DFT results

1. tetragonal Bi3SnPd4Sr2 (P-4m2, #115): r2SCAN+rVV10 DOS(EF) 0.49 per eV per atom
2. monoclinic La6SiSb2Te3 (C2/m, #12): r2SCAN+rVV10 DOS(EF) 0.39 per eV per atom
3. tetragonal InZnCu2Se4 (I-42m, #121): r²SCAN DOS(EF) 0.53 per eV per atom
4. MgPtTaO6 (P42nm): r²SCAN DOS(EF) 0.27 per eV per atom
5. orthorhombic SnAgGe2Se4 (Fmm2, #42): r²SCAN DOS(EF) 0.31 per eV per atom
6. tetragonal USbAs (P4/nmm, #129): r²SCAN DOS(EF) 0.29 per eV per atom
7. monoclinic SnRh2P (P21/c, #14): r²SCAN DOS(EF) 0.18 per eV per atom
8. monoclinic V2TaTe6 (C2/m, #12): r2SCAN+rVV10 DOS(EF) 0.28 per eV per atom
9. SrMg5Sn3 (Cmcm): r²SCAN DOS(EF) 0.083 per eV per atom
10. orthorhombic PdRhLaCa (Amm2, #38): r²SCAN DOS(EF) 0.17 per eV per atom
11. cubic PdCo4Zr (F-43m, #216): r²SCAN DOS(EF) 1.04 per eV per atom
12. orthorhombic ZrHf2Se (Cmcm, #63): r²SCAN DOS(EF) 0.48 per eV per atom